hexagonal WSi2 (P6222), (0001) surface, 13.3 Å film | PET-OMat-S (machine-learned potential) | surface energy 1.60 J m-2